Simulation summary

Mg36TcIr17 (space group P4/mmm, tetragonal) by r2SCAN -> bulk elastic modulus 82 GPa